First-principles data

zinc-blende SiGe [F-43m, no. 216], vacancy–H defect pair (V_Si–Hᵢ), an ordered alloy, charge -1, C3v symmetry, local vibrational mode: the 2nd highest of 2, a bend or wag of H across its bond to Ge, 2-fold degenerate / r2SCAN meta-GGA (remark: the ground state's spin is unsure; another spin is lower in r2SCAN) / harmonic vibrational frequency 538 cm-1 / harmonic frequency calculated in the 64-atom host supercell with one k-point 531 cm-1
beta-Si₃N₄ [P6₃/m, no. 176], P–H defect pair (P_Si–Hᵢ), charge -2, C1 symmetry, local vibrational mode: the highest of 2, mainly a stretch of N-H / RPBE at r²SCAN's lattice / harmonic vibrational frequency 3224 cm-1
wurtzite GaN, N–N defect pair (Nᵢ–Nᵢ), charge +2, Cs symmetry, local vibrational mode: the 2nd highest of 8 found about its light atoms, shared by the defect's N and N / RPBE at r²SCAN's lattice (remark: the defect has a further local mode, which wasn't calculated) / harmonic vibrational frequency 1291 cm-1
hydrogen-terminated germanium (100)-(2×1) with one hydrogen atom at each end of every dimer, band of the Ge-H stretch of GeH bonded to three Ge (one mode per cell) at the reacting site before the step Ge-H* + SiMe3(NMe2) → Ge-SiMe3* + HNMe2, lateral cell size 1.3 nm² / DFT (PBEsol) / harmonic frequency 1997 cm-1
amorphous SiO₂ surface model (OH coverage = 4.1 nm⁻²), band of the torsion of OH bonded to Si (mixed with the bend of OH bonded to Hf and Si; one mode per cell) at the reacting site before the step O-H* + (O)2HfCl2* → (O)3HfCl* + HCl (earlier: HfCl4 binds at O-H and loses Cl as HCl, then the grafted group loses Cl as HCl to another O-H), lateral cell size 1.5 nm² / r²SCAN+rVV10 (remark: such values missed their lab check in r2SCAN+rVV10; one small patch, and a learned potential made the glass) / harmonic frequency 490 cm-1 / harmonic freq. (deuterated, H → D) 363 cm-1
2H-WS₂, interstitial H (Hᵢ), 2H polytype, at the measured lattice, charge -1, Cs symmetry, local vibrational mode: the 2nd highest of 4, a bend or wag of H across its bond to S / r2SCAN meta-GGA / harmonic vibrational frequency 808 cm-1 / wavenumber ν̃ in the harmonic approximation for ²H on the defect's H site 581 cm-1 / harmonic frequency with ³⁴S substituted for ³²S at a site 1.48 Å from the defect's H 807 cm-1
gaseous SnH2Br⁻, singlet, anion of: bromodihydridotin / ωB97X-D3(BJ) / harmonic normal-mode frequency no. 1 of 6 counted from the lowest 189 cm-1 / harmonic normal-mode frequency no. 2 of 6 counted from the lowest 512 cm-1 / harmonic normal-mode frequency no. 3 of 6 counted from the lowest 549 cm-1 / harmonic normal-mode frequency no. 4 of 6 counted from the lowest 783 cm-1 / harmonic normal-mode frequency no. 5 of 6 counted from the lowest 1635 cm-1 / harmonic normal-mode frequency no. 6 of 6 counted from the lowest 1640 cm-1
AlN(10-10) slab with a single H adsorbed on every top-layer N and a single NH₂ on every top-layer Al, band of the rock of NH2 bonded to Al (mixed with the Al-N stretch of NH2 bonded to Al; 6 modes per cell) at the reacting site before the step N-H* + MoO2Cl2 → N-MoO2Cl* + HCl, lateral cell size 0.9 nm² / rev-vdW-DF2 / intensity-weighted centroid of the harmonic frequencies 728 cm-1
alpha-Al2O3 [R-3c], C on Al's site next to interstitial H, charge +2, C1 symmetry, local vibrational mode: the 4th highest of 6, a bend or wag of H across its bond to O / r2SCAN meta-GGA (remark: may depend on the cell's size and k-points) / harmonic vibrational frequency 1315 cm-1 / wavenumber ν̃ in the harmonic approximation for ²H on the defect's H site 966 cm-1 / harmonic LVM frequency with one ¹⁶O located 1.01 Å from the defect H replaced by ¹⁸O 1312 cm-1
baddeleyite-type HfO₂, C–Si defect pair (C_O–Si_Hf), charge +4, at a 3-fold site of O, C1 symmetry, local vibrational mode: the 2nd highest of 3, mainly a stretch of O-C / HSE06 at r²SCAN's lattice (remark: its lab check passed, but had no case like this) / harmonic vibrational frequency 1408 cm-1
OH/H-terminated Si(100)-(2×1) (one of each per dimer, all OH on the same side of the dimer row), band of the bend of SiH bonded to three Si (2 modes per cell) at the reacting site after the step O-H* + HfCl4 → O-HfCl3* + HCl, lateral cell size 1.2 nm² / r²SCAN+rVV10 (remark: the product may have lower forms) / intensity-weighted centroid of the harmonic frequencies 612 cm-1 / harmonic freq. (deuterated, H → D) 453 cm-1
bixbyite In₂O₃ [Ia-3, no. 206], O self-interstitial (Oᵢ), charge +1, C1 symmetry, local vibrational mode: the only one, mainly a stretch of O-O / HSE06 at r²SCAN's lattice (remark: its lab check passed, but had no case like this) / harmonic vibrational frequency 1282 cm-1
zircon-type HfSiO₄, vacancy–H defect pair (V_Hf–Hᵢ), charge -3, C1 symmetry, local vibrational mode: the only one, mainly a stretch of O-H / r2SCAN meta-GGA / harmonic vibrational frequency 3574 cm-1 / wavenumber ν̃ in the harmonic approximation for ²H on the defect's H site 2605 cm-1 / harmonic LVM frequency with one ¹⁶O located 0.97 Å from the defect H replaced by ¹⁸O 3562 cm-1
α-BeO, interstitial H (Hᵢ), charge -1, C3v symmetry, local vibrational mode: the 2nd highest of 2 / HSE06 at r²SCAN's lattice / harmonic vibrational frequency 1675 cm-1
cubic (zinc-blende) ZnS(110) with H₂S adsorbed two-thirds molecularly and one-third dissociatively as SH and H, at one molecule per surface Zn site, band of the S-H stretch of SH2 bonded to Zn (the 5th highest in wavenumber of 6 such; one mode per cell), lateral cell size 1.2 nm² / DFT (PBEsol) / harmonic frequency 2075 cm-1
4H-SiC(0001), with one H on each top Si atom, band of the rock of CH3 bonded to Si (the 3rd highest in wavenumber of 3 such; one mode per cell) at the reacting site after the step Si-H* + SiMe3(NMe2) → Si-SiMe3* + HNMe2, 1.0 nm² cell / r²SCAN+rVV10 (remark: the product may have lower forms) / harmonic frequency 685 cm-1 / harmonic freq. (deuterated, H → D) 512 cm-1
2H-MoS2 [P63/mmc], P on S's site next to interstitial H, 2H polytype, at the measured lattice, charge 0, C3v symmetry, local vibrational mode: the highest of 2, mainly a stretch of P-H / DFT (PBEsol) / harmonic vibrational frequency 2332 cm-1
cubic Y₂O₃, Si–vacancy defect pair (Si_Y–V_Y), charge -2, C1 symmetry, local vibrational mode: the highest of 4, mainly a stretch of O-Si / r2SCAN meta-GGA (remark: its lab check passed, but had no case like this) / harmonic vibrational frequency 872 cm-1 / harmonic wavenumber for ²⁸Si → ³⁰Si isotopic substitution at the Si atom of the defect 859 cm-1 / harmonic LVM frequency with one ¹⁶O located 1.64 Å from the defect Si replaced by ¹⁸O 848 cm-1
sinoite (Si₂N₂O), B atom occupying a Si lattice site (B_Si), charge -1, C1 symmetry, local vibrational mode: the 3rd highest of 3, in a phonon gap / HSE06 at r²SCAN's lattice (remark: its lab check passed, but had no case like this; may lie within the host's longitudinal optical band) / harmonic vibrational frequency 799 cm-1
monoclinic ZrO₂ [P2₁/c, no. 14], C–C defect pair (C_O–C_O), charge +4, at a 3-fold site of O, C1 symmetry, local vibrational mode: the highest of 3, shared by the defect's C and C / RPBE at r²SCAN's lattice (remark: its lab check passed, but had no case like this) / harmonic vibrational frequency 1523 cm-1
clean Mo(110) surface, band of the antisymmetric C-H stretch of CH2 bonded to C and S (mixed with the antisymmetric C-H stretch of CH3 bonded to C; one mode per cell) at the reacting site after the step EtSH → SEt* + H* (EtSH dissociates at a bond to H), lateral cell size 1.1 nm² / r²SCAN+rVV10 (remark: such values missed their lab check in r2SCAN+rVV10; the product may have lower forms) / harmonic frequency 3113 cm-1 / Morse-corrected vibrational frequency 2983 cm-1 / harmonic freq. (deuterated, H → D) 2310 cm-1
gaseous TiI2, name: titanium diiodide / ωB97X-D3(BJ) / harmonic normal-mode frequency no. 1 of 4 counted from the lowest 26 cm-1 / harmonic normal-mode frequency no. 2 of 4 counted from the lowest 29 cm-1 / harmonic normal-mode frequency no. 3 of 4 counted from the lowest 152 cm-1 / harmonic normal-mode frequency no. 4 of 4 counted from the lowest 360 cm-1
gaseous SbH2I, name: dihydridoiodoantimony / ωB97X-D3(BJ) / harmonic normal-mode frequency no. 1 of 6 counted from the lowest 224 cm-1 / harmonic normal-mode frequency no. 2 of 6 counted from the lowest 597 cm-1 / harmonic normal-mode frequency no. 3 of 6 counted from the lowest 616 cm-1 / harmonic normal-mode frequency no. 4 of 6 counted from the lowest 864 cm-1 / harmonic normal-mode frequency no. 5 of 6 counted from the lowest 2014 cm-1 / harmonic normal-mode frequency no. 6 of 6 counted from the lowest 2018 cm-1
monoclinic HfZrO₄ [Pc, no. 7], La–H defect pair (La_Hf–Hᵢ), polar orthorhombic phase, Hf and Zr in alternate (001) planes, charge 0, C1 symmetry, local vibrational mode: the highest of 2, mainly a stretch of O-H / r2SCAN meta-GGA / harmonic vibrational frequency 3577 cm-1 / wavenumber ν̃ in the harmonic approximation for ²H on the defect's H site 2600 cm-1 / harmonic LVM frequency with one ¹⁶O located 0.97 Å from the defect H replaced by ¹⁸O 3566 cm-1